[ωB97M-V//ωB97X-D3(BJ)] gas-phase dissociative electron attachment e⁻ + VHEt3 → VHEt2⁻ (rearranged) + C2H5 (remark: not checked against measurements; unsure, as CCSD(T) disagrees): thermochemical threshold energy at 0 K = 0.78 eV
[r2SCAN on r2SCAN+rVV10 geometries] polar o-phase (Pca21) Hf0.5Zr0.5O2 (001) film with 6 layers of metal ions and vacuum on both sides, P along c, Hf/Zr alternating planes, 1×2, +P face capped with 2 OH⁻ and −P face with 2 H⁺, 2×La_Hf and 1×V_O per 53 Å² cell, dopants in the topmost cation layer at the H⁺-capped −P face (remark: the same calculation in r2SCAN+rVV10 missed its lab check; includes a rearrangement of a face with the dopants in the middle): segregation energy from the film's middle (negative if favorable) = -0.889 eV per La
[r2SCAN] amorphous multicomponent oxide with In, Ga and Zn cations in a mole ratio of 1:2:1, Ga atom (bonded to 4 O; 2.09 Å from the defect) at an O vacancy with one H 3.9 Å away (charge -1; as H on metal; the missing O was bonded to 2 Ga and 1 Zn; the metals nearest to the vacant site are Ga at 1.3 Å, Ga at 2.1 Å, In at 2.1 Å, Ga at 3.3 Å and Ga at 3.4 Å) (remark: not checked against measurements; a learned potential made the glass; metals trap two of the electrons, and in HSE06 such forms are almost never as stable as charge +1; without the cell's charged background, about 0.2 eV higher per unit of positive charge; with the core hole its sign may differ): initial-state Ga 1s binding-energy shift (relative to its element's mean in the defect-free film) = -0.34 eV, initial-state Ga 1s binding-energy shift (relative to the same atom without the defect) = -0.17 eV
[HSE06] interstitial H near the Al2SiO5/GaN(0001) interface, in GaN, 0.3 Å from interface 2 on its N face (000-1) facing Al2SiO5, relaxed with 1 N bond(s) at charge +1 and 1 Si bond(s) at charge -1 (remark: one site in one model; one charge is only metastable; the H stays a proton, with its electrons on the stack's own atoms; this method missed its lab check): transition level above valence band of GaN (+1/0) = 3.78 eV, transition level below conduction band of GaN (+1/0) = -0.57 eV, transition level above valence band of amorphous Al2SiO5 (+1/0) = 4.73 eV, transition level below conduction band of amorphous Al2SiO5 (+1/0) = 0.99 eV
[r2SCAN] ZrSiO4 (zirconium orthosilicate) [I41/amd], nitrogen–vacancy defect pair (N(O)–V(O)), most favourable atomic arrangement for each defect charge (remark: not checked against measurements): lowest principal value of the elastic dipole (positive if it expands the crystal) (charge -1, Fermi level at the valence band top) = -3.1 eV, middle principal value of the elastic dipole (positive if it expands the crystal) (charge -1, Fermi level at the valence band top) = 0.4 eV, highest principal value of the elastic dipole (positive if it expands the crystal) (charge -1, Fermi level at the valence band top) = 1.0 eV
[PBEsol] amorphous SiO2 with 4.1 OH/nm², band of the Si-O stretch of OH bonded to Si (mixed with the motion of the slab's own bonds; the higher in wavenumber of 2 such; one mode per cell) at the reacting site before the step O-H* + O-Si(nPr)Cl2* → (O)2Si(nPr)Cl* + HCl (earlier: Si(nPr)Cl3 binds at O-H and loses Cl as HCl), 1.5 nm² surface cell (remark: one small patch, and a learned potential made the glass): mean length of the stretching bonds = 1.620 Å
[PBEsol ΔSCF on r2SCAN+rVV10 geometries] NH2/NH-terminated β-Si3N4(0001) with 6.0 NH2 nm⁻² and 6.0 NH nm⁻², N atom (in Cl3H3N2W; bonded to 2 H and N; accepting an H bond from N, donating an H bond to Cl) of the adsorbed product of the step N-WCl4* + N2H4 → N-WCl3(NHNH2)* + HCl (earlier: WCl5 binds at N-H and loses Cl as HCl), surface coverage 0.67 nm⁻² (remark: not checked against measurements; the product may have lower forms): core-level N 1s binding-energy shift (relative to N bonded to 2 H and N in gaseous N2H4) = -2.70 eV
[LAK on r2SCAN geometries] amorphous multicomponent oxide with In, Ga and Zn cations in a mole ratio of 1:3:2, O atom (bonded to 2 Ga and 1 Zn at 1.81 to 2.01 Å), melt-quench model no. 6, without defects (remark: such values missed their lab check; a learned potential made the glass): quadrupole coupling C_Q of ¹⁷O = 5.88 MHz
[rev-vdW-DF2] AlH2(CH2CHCH2)* on Al-terminated NiAl(100) (remark: this method missed its lab check; some starts fell apart, so it may be short-lived): adsorption energy (negative if bound) = -3.29 eV, formation energy (against Al(s), CH4(g) and H2(g)) = 0.81 eV
[r2SCAN] B-niobium(V) oxide, vanadium substitutional on niobium: distance from the V atom to its nearest neighbour, O (charge -1) = 1.67 Å, displacement of the V atom from the lattice site (charge -1) = 0.11 Å, distance from the V atom to its nearest neighbour, O (charge -2) = 1.83 Å, displacement of the V atom from the lattice site (charge -2) = 0.13 Å, distance from the V atom to its nearest neighbour, O (charge -3) = 1.91 Å, displacement of the V atom from the lattice site (charge -3) = 0.16 Å
[a collision-limit estimate on r2SCAN-D4//PBE0-D3(BJ)] gas-phase reaction Ge(OAc)2 → Ge(OAc) + OAc (remark: not checked against measurements): log10 of an upper bound on the high-pressure rate constant in s⁻¹ (200 °C) = -22.1, log10 of an upper bound on the high-pressure rate constant in s⁻¹ (300 °C) = -14.9, log10 of an upper bound on the high-pressure rate constant in s⁻¹ (400 °C) = -9.8
[PBEsol] polar orthorhombic (Pca21) ZrO2 with Sc on 12.5% of the cation sites and compensating vacancies on 3.12% of the O sites, (001) film at +2% biaxial strain, one quasi-random Zr28Sc4O62 cell, single domain, axis 1 the long one and 3 along the polarization as counted from fluorite (remark: not checked against measurements): piezoelectric constant d33,f of a clamped film (along its normal) = -4.65 pm/V